Compound, Symmetry, System, Functional, Result
Ti4MoN5, P-6m2, -, PET-OMat-S (machine-learned potential), mean atomic volume 9.9 Å³/atom
CaMnSi, P4/nmm, -, PBEsol, ΔHf -0.38 eV atom⁻¹
Nb2CSi, R-3m, -, PBE, ΔHf -0.45 eV atom⁻¹
Fe2Co7Ni, P3m1, +1.5% biaxial strain in the (0001) plane, PBE, unit cell dimension a 2.529 Å; c 20.30 Å; crystallographic density Dx 8.608 g/cm3; mean nearest-neighbour (NN) spacing 2.474 Å; shortest Ni–neighbor distance in the first coordination shell 2.489 Å; largest Ni–ligand distance in the first coordination shell 2.529 Å